Simulation summary

| Compound | Space group | Functional | Remark | Result |
|---|---|---|---|---|
| Sb5Se8 | F-43m | r2SCAN+rVV10 | - | net spin moment 0.0 μB/atom |
| gallium nitride(10-14) surface | R3m | r2SCAN meta-GGA | may be polar | γ_surf 2.4 J/m^2 |